Calculations on the (110) surface of Pt5Ag4 (I4/mmm) (12.0 Å film) with SevenNet-0 (machine-learned potential) yield a specific surface energy of 1.32 J/m2.
Calculations on the Au3Mg5(100) surface (#140) (10.6 Å thin film) with r2SCAN+SOC (remark: doubtful: it includes the strain energy of another functional's geometry) yield a specific surface energy of 1.16 J/m2.